DFT results

crystal	symmetry	case	theory	remark	result
thermal ALD of Rh on Rh(111) from Rh(Me-amd)(CO)2, then CH3CH(CH3)OH	-	doses: 10 Pa for 2 s then 100 Pa for 10 s, with 5 s purges, Me-amd: N,N'-dimethylacetamidinate	a mean-field microkinetic model on rev-vdW-DF2 (worse than guessing on published processes)	this model missed its lab check; the model has no sink for the precursor's carbon, so any that stays limits growth; no growth of Rh, with solid C favoured; that may be false, as this functional puts deposition too far uphill	net Rh loading per cycle at T = 100 °C 0.00 atoms/nm²; net Rh loading per cycle at T = 200 °C 0.017 atoms/nm²
F_O in low-density a-InGaZnO4 (5.24 g/cm³)	-	at the oxygen site bound to zinc at 2.02 and 2.04 Å and to indium at 2.22 and 2.23 Å prior to defect formation	HISS	a learned potential made the glass; not checked against measurements; one site in one model	reaction energy ΔE for V_O (charge 0) + ½F2 → filled site (charge +1) with E_F at the conduction band minimum (negative if favourable) -4.83 eV; reaction energy ΔE for V_O (charge +2) + ½F2 → filled site (charge +1) with E_F at the conduction band minimum (negative if favourable) -5.65 eV
MgIn	P4/mmm	-	r²SCAN	not checked against measurements	total Fermi surface area, summed over both spins 37.9 Å⁻²; average Fermi velocity 15.3 ×10⁵ m/s; density of states at the Fermi level 0.364 states/(eV atom)
the gas-phase ion-pair formation e⁻ + TeCl2 → TeCl⁺ + Cl⁻ + e⁻	-	-	PBE0-D3(BJ)//ωB97X-D3(BJ)	not checked against measurements	thermochemical onset at 0 K 7.87 eV
Cl segregated to the coincidence interface between Rh(111) and Ti(0001)	-	1.00 nm² of interface per solute atom, supercell with 16:13 surface cells, rotation angle 13.9°, in-plane strains in Ti of 1.6% and 1.6%	PBEsol	the same calculation in r2SCAN missed its lab check; an idealized interface, with no sites tried inside the Ti; a lower, rearranged form isn't counted; the conductor would break within itself first	solute-induced change in the work of separation per solute atom in the Rice-Wang model, solute on the Ti side after fracture (negative = embrittling) -5.48 eV
Al-doped wurtzite Zn0.67Mg0.33O with Al on 12.5% of cation sites and charge-compensating vacancies on 6.25% of cation sites	-	unstressed, disorder represented by a single Zn23Mg16Al6O48 quasirandom cell	LDA	not checked against measurements	v_L along c at constant D 6.63 km/s
aqueous cleavage of the Si-Si bond of SiH3-SiH3 (a cluster model of silicon) by water (helped by NH3)	-	1 M etchant, 3 more waters treated explicitly, associative channel	PBE0-D3(BJ)/SMD//B3LYP-D4	this method missed its lab check	effective activation Gibbs energy at 25 °C (maximum rise above the lowest preceding minimum, reactants included) 82.0 kJ/mol; lg(k/s⁻¹) per bond from Eyring theory at 25 °C and c(etchant) = 1 mol/L -1.6
bare Ir(111)	-	Cl atom (in Cl3Hf; bonded to Hf, and to Ir of the surface) of the adsorbed product of the step HfCl4 → HfCl3* + Cl*, coverage 0.98 per nm²	r²SCAN ΔSCF on r²SCAN+rVV10 geometries	not checked against measurements; the product may have lower forms	Cl 2p3/2 BE shift (after adding the work function of the surface without adsorbates, reference: Cl attached to Hf in HfCl4 vapor) -1.88 eV; initial-state contribution to the Cl 2p3/2 core-level shift relative to Cl bonded to Hf in gas-phase HfCl4, with the work function of the adsorbate-free surface added 0.81 eV; Cl 2p3/2 core-level shift minus its initial-state part, both relative to Cl bonded to Hf in gas-phase HfCl4 and with the adsorbate-free surface work function added -2.69 eV
removal of one hydrogen atom from an isolated GeHCl molecule to leave GeCl	-	-	PBE0-D3(BJ)//ωB97X-D3(BJ)	not checked against measurements	bond dissociation energy D_0 2.68 eV
silicon nitride wet-etch step in which water, aided by H3PO4, cleaves the Si-N bond of the model cluster Si(NHSiH3)F2-NHSiH3 in aqueous solution	-	1 M etchant, 3 more waters treated explicitly, associative channel	r²SCAN-D4/SMD//B3LYP-D4	this method missed its lab check	Gibbs energy of the third reaction intermediate (adduct) minus the summed Gibbs energies of the individual reactants at 25 °C 7.6 kJ/mol; ΔG (separated reactants → TS4, Si–O bond forms, T = 25 °C) 28.0 kJ/mol; Gibbs free energy of the fourth intermediate (adduct) relative to the separated reactants at 25 °C -25.0 kJ/mol; Gibbs free energy of the fifth intermediate (adduct) relative to the separated reactants at 25 °C -36.2 kJ/mol; Gibbs energy of the sixth transition state relative to the separated reactants (Si-O breaks and 3 H transfers, 25 °C) 24.2 kJ/mol; free energy of the sixth intermediate, an adduct, with respect to the isolated reactants at 25 °C 1.6 kJ/mol
reaction [NbOF2(OH)(H2O)2] + HF ⇌ [NbOF3(H2O)2] + H2O in aqueous solution	-	-	DLPNO-CCSD(T)/CBS//B3LYP-D4 plus ωB97M-V/SMD solvation with no outer waters	not checked against measurements, and ωB97M-V/SMD's mean absolute error on binding constants is 8.1 log units	logarithm of the equilibrium constant (log_10 K) at 25 °C 6.7
monoclinic zirconia	P21/c, #14	oxygen-oxygen pair (O_i–O_i), most favourable atomic arrangement for each defect charge	HSE06	not checked against measurements	relaxation volume at charge +2, Fermi level at the top of the valence band 8.6 Å³; Ω_rel for q = +2 with E_F at the conduction-band minimum 7.5 Å³; formation energy shift per percent of tensile biaxial (001) strain, q = +2, at E_F = E_V -65 meV/%; strain derivative of the defect formation energy under uniaxial tension along [100], charge state +2, Fermi level at the VBM 0 meV/%
a bilayer of α-In2Se3-type Ga2S3 (fourfold side down) in AbBcA CbBaC stacking	-	sites lettered from the bottom, anions in capitals	optB86b-vdW	not checked against measurements	VBM energy with the top-side vacuum level set to zero -6.926 eV; conduction band edge E_c relative to the vacuum level on the upper side -6.584 eV
cobalt disilicide (CoSi2)	Fm-3m, #225	fluorite, sheared on the (111) plane in the [-1-12] direction, all other stresses relaxed to zero	r²SCAN	-	volumetric strain at a shear strain of 1.4% 0.0 %; volumetric strain at a shear strain of 3.5% 0.0 %; volumetric strain at a shear strain of 7% 0.1 %; volumetric strain at a shear strain of 10.5% 0.2 %
Si(100) (2×1) reconstructed surface with every dimer atom capped by one H	-	reaction [C4H10O3P]* + Ru(tmm)(CO)3 → [C4H10O3P]Ru(tmm)(CO)2* + CO (Ru(tmm)(CO)3 = tricarbonyl(trimethylenemethane)ruthenium) at a full inhibitor layer of butylphosphonic acid (bound by BuPO3H2 + H* → PC4H10O3* + H2; 5.1 per nm²), 1.18 nm² surface unit cell, gas-phase pressure of 10 Pa	transition-state theory on HSE06-D3(BJ)//r²SCAN+rVV10	not checked against measurements; from a constrained structure, not a true saddle; with estimated vibrations	log10[k(250 °C)/s⁻¹] for the adsorbed precursor state reacting -46.4
P-4m2 Si3Ge with 2.08% of the Si atoms replaced by P (7.5×10²⁰ cm⁻³)	-	ordered alloy, periodic array of neutral dopants, site beside 4 Si, at the undoped r2SCAN lattice, site symmetry -42m, no spin-orbit coupling	LAK on r²SCAN geometries	not checked against measurements; another form is close in energy, and other methods may prefer it	E_V(doped) − E_V(undoped) with the host cores aligned -0.056 eV; Bloch character retained by the valence band edge 99 %; percentage contribution of phosphorus to the valence band maximum (VBM) 1.3 %; change in CBM energy due to doping, with the host atom cores as reference -0.027 eV; spectral weight retained by the conduction band edge 99 %; percentage contribution of phosphorus to the conduction band minimum (CBM) 1.2 %